Calculated properties

| compound | space group | system | theory | remark | result |
|---|---|---|---|---|---|
| tetragonal In3PtSc4 | P4/mmm | - | TM | - | average DOS within approximately ±0.4 eV of the Fermi level 0.814 states/eV per atom |
| rhombohedral Mo3WZr2 | R-3m | Ti at the W position, 1-in-4 replacement | LDA | - | average DOS within approximately ±0.4 eV of the Fermi level 0.697 states/eV per atom |
| tetragonal Pt3HfY2Si4 | P-4m2 | neutral missing Y atom, periodic cell with 30 atoms | PBEsol | - | average DOS within approximately ±0.4 eV of the Fermi level 0.409 states/eV per atom |
| tetragonal NiIr9V2 | P4/mmm | neutral missing Ni atom, periodic cell with 48 atoms | mBEEF | - | average DOS within approximately ±0.4 eV of the Fermi level 0.849 states/eV per atom |
| triclinic Ni4Ca3Sr5 | P1 | - | vdW-DF2 | - | average DOS within approximately ±0.4 eV of the Fermi level 0.934 states/eV per atom |
| trigonal TiZr2Hf2Se10 | P3m1 | neutral antisite Ti on the Hf sublattice (site 1 of 2), periodic cell with 45 atoms | rVV10 | - | average DOS within approximately ±0.4 eV of the Fermi level 0.259 states/eV per atom |
| orthorhombic Rh2Mo | Cmcm | neutral antisite Mo on the Rh sublattice (next to 4 Mo and 8 Rh), periodic cell with 36 atoms | HSE12 | - | average DOS within approximately ±0.4 eV of the Fermi level 0.515 states/eV per atom |
| tetragonal ZnPt2CaSi | P4/nmm | - | PBEsol | - | average DOS within approximately ±0.4 eV of the Fermi level 0.467 states/eV per atom |
| SrMo6S8 | R-3 | - | AM05 | - | average DOS within approximately ±0.4 eV of the Fermi level 0.528 states/eV per atom |
| monoclinic AlGa3Pt2Sc2 | Cm | neutral missing Sc atom (next to 3 Al, 7 Ga and 3 Pt), periodic cell with 32 atoms | r2SCAN+SOC | - | average DOS within approximately ±0.4 eV of the Fermi level 0.436 states/eV per atom |
| orthorhombic Zn2Ni3Y | Cmmm | neutral interstitial O, periodic cell with 36 atoms | rVV10+U | - | average DOS within approximately ±0.4 eV of the Fermi level 0.531 states/eV per atom |
| hexagonal GaZnCu6 | P-6m2 | - | r2SCAN+SOC | - | average DOS within approximately ±0.4 eV of the Fermi level 0.284 states/eV per atom |
| orthorhombic Au5Cr | Cmmm | neutral interstitial O, periodic cell with 24 atoms | BEEF-vdW | - | average DOS within approximately ±0.4 eV of the Fermi level 0.407 states/eV per atom; spin polarization ratio near the Fermi energy -8.75 %; cell spin magnetic moment 1.503 Bohr magnetons; highest spin magnetic moment among all atomic sites 3.685 Bohr magnetons |
| tetragonal Co2VMg | P4/mmm | neutral antisite Co on the vanadium sublattice, periodic cell with 32 atoms | r2SCAN+rVV10 | doubtful | average DOS within approximately ±0.4 eV of the Fermi level 0.549 states/eV per atom; spin polarization ratio near the Fermi energy 19.01 %; cell spin magnetic moment 14.25 Bohr magnetons; highest spin magnetic moment among all atomic sites 2.163 Bohr magnetons |
| hexagonal Al3PtY3Si2 | P-62m | - | optB88-vdW | - | average DOS within approximately ±0.4 eV of the Fermi level 0.382 states/eV per atom |
| tetragonal WTaGe2Si2 | P4/mmm | neutral antisite Ge on the W sublattice, periodic cell with 24 atoms | r2SCAN | - | average DOS within approximately ±0.4 eV of the Fermi level 0.293 states/eV per atom |
| B20 AlPt | - | Fe at the Pt position, 1-in-16 replacement | HSE06 | - | average DOS within approximately ±0.4 eV of the Fermi level 0.162 states/eV per atom; spin polarization ratio near the Fermi energy -31.09 %; cell spin magnetic moment 2.49 Bohr magnetons; highest spin magnetic moment among all atomic sites 2.830 Bohr magnetons |
| trigonal Co2IrTi3 | P-3m1 | - | PBEsol | - | average DOS within approximately ±0.4 eV of the Fermi level 0.981 states/eV per atom; spin polarization ratio near the Fermi energy 11.95 %; Voigt–Reuss–Hill shear modulus 69.22 GPa; polycrystalline Young's modulus (Hill) 186.0 GPa; C11 299.9 GPa; C12 156.7 GPa |
| tetragonal AuZr3 | P4/mmm | Ni at the Au position, 1-in-8 replacement | r2SCAN | - | average DOS within approximately ±0.4 eV of the Fermi level 0.817 states/eV per atom |
| L12 NbRu3 | Pm-3m | Ir substituting for Nb, 1 in 8 | r2SCAN+rVV10 | - | average DOS within approximately ±0.4 eV of the Fermi level 0.993 states/eV per atom |
| orthorhombic Mo2V | Cmcm | neutral antisite Mo on the vanadium sublattice, periodic cell with 36 atoms | HSE06 | - | average DOS within approximately ±0.4 eV of the Fermi level 0.459 states/eV per atom |
| tetragonal ZnPdNbTi | P4mm | neutral antisite Zn on the Nb sublattice, periodic cell with 32 atoms | r2SCAN | - | average DOS within approximately ±0.4 eV of the Fermi level 0.706 states/eV per atom |
| rhombohedral Ti3HfC2N2 | R-3m | S at the N position, 1-in-8 replacement | r2SCAN+SOC | - | average DOS within approximately ±0.4 eV of the Fermi level 0.314 states/eV per atom |
| Heusler AlRu2Nb | - | - | r2SCAN+SOC | - | average DOS within approximately ±0.4 eV of the Fermi level 0.075 states/eV per atom |